revPBE gives cubic TiMoCo2 (Fm-3m, No. 225) a magnetic moment of 0.91 μ_B/atom.
HSEsol gives orthorhombic Cr2GeO4F2 (Pnma, No. 62) (fixed V2GeO4F2 cell) a magnetic moment of 0.67 μ_B/atom.
DFT (PBEsol) predicts that orthorhombic V4Co4N (Imm2, No. 44) (-3% strain applied along the [010] axis) has a magnetic moment of 0.14 μ_B/atom.
PBE+U predicts that orthorhombic Eu2Zn3Si (Pmc2_1, No. 26) has a magnetic moment of 2.40 μ_B/atom.
DFT (PBEsol) predicts that YNiO3 (R-3c) has a magnetic moment of 0.06 μ_B/atom.
DFT (PBEsol) predicts that rhombohedral MnSe (R-3m, No. 166) (+1% biaxial strain parallel to (11-20)) has a magnetic moment of 0.00 μ_B/atom.
AM05 predicts that CuFeCl4 (Cmmm) (remark: doubtful: it relaxed to a cell whose proportions differ from the given one's by over 8%) has a magnetic moment of 0.73 μ_B/atom.
DFT (r2SCAN) gives tetragonal Ba2TiRuO6 (P4/mmm, No. 123) a magnetic moment of 0.20 μ_B/atom.
DFT (r2SCAN) gives tetragonal NaMnBi (P4/nmm, No. 129) (+0.75% biaxial strain parallel to (110)) a magnetic moment of 0.00 μ_B/atom.
DFT (PBE) gives alpha′-NaV2O5 (relaxed from the Pmn2_1 phase) a magnetic moment of 0.12 μ_B/atom.
PW91 predicts that orthorhombic FePtPdNi (Pmmm, No. 47) has a magnetic moment of 1.19 μ_B/atom.
optB86b-vdW gives tetragonal PbVO3 ((100)-layered antiferromagnetic order) a magnetic moment of 0.00 μ_B/atom.
DFT (r2SCAN) predicts that tetragonal SrFe2SnO6 (P4/mmm, No. 123) (under an applied pressure of 1.5 GPa) has a magnetic moment of 0.73 μ_B/atom.
AM05+U predicts that tetragonal MgMnTe2 (P-4m2, No. 115) has a magnetic moment of 0.00 μ_B/atom.
DFT (PBEsol) gives cubic Ba2MgIrO6 (Fm-3m, No. 225) a magnetic moment of 0.23 μ_B/atom.
DFT (PBE) predicts that orthorhombic LaMnCo (Imma, No. 74) has a magnetic moment of 1.05 μ_B/atom.